First-principles data

crystal; case; theory; remark; log10 k (Eyring, per bond, k in s⁻¹, 80 °C, 1 M etchant)
aqueous cleavage of the Ge-Si bond of Ge(OH)-Si at a corner of a ten-atom cage cut from silicon and capped with H, as on a (111) face, with Si elsewhere (a cluster model of SiGe) by HF2⁻; 3 further explicit waters, etchant at 1 mol/L, direct path with no adduct; LC-ωPBE-D3(BJ)/SMD//B3LYP-D4; "this method missed its lab check; the change with temperature is unreliable; a lower path may exist; ωB97M-V's barriers for Ge and SiGe are far above those from measured etch rates"; -13.4
Ga–O bond-breaking reaction between the Ga silicate model cluster [Ga(OH)3-OSi(OH)3]⁻ and OH⁻ in aqueous medium; 3 further explicit waters, etchant at 1 mol/L, hydrolysis; PBE0-D3(BJ)/SMD//B3LYP-D4; "this method missed its lab check; the change with temperature is unreliable; continuum solvation is poor at so high a charge; the metal has fewer neighbors than in many solids, so may react far more easily than its film; the metal may hold too few waters; ωB97M-V's barriers on metals are below measured ones; forms with a further bridge, which can be much lower, were left out"; 6.4
aqueous Si-Si bond oxidation reaction Si(OH)3-SiH(SiH3)2 + H2O2 (cluster model of silicon); 3 further explicit waters, etchant at 1 mol/L, multistep oxidation; ωB97M-V/C-PCM//B3LYP-D4; "this method missed its lab check; the change with temperature is unreliable"; -3.9
aqueous cleavage of the Si-N bond of SiH3-NHSiH3 (a cluster model of hydrogen-rich nitride or polysilazane) by F⁻; 3 further explicit waters, etchant at 1 mol/L, associative path; ωB97M-V/SMD//B3LYP-D4; "this method missed its lab check; the change with temperature is unreliable; rough, as its top isn't a saddle; ωB97M-V's Si-N barriers are far below those from measured etch rates"; -0.1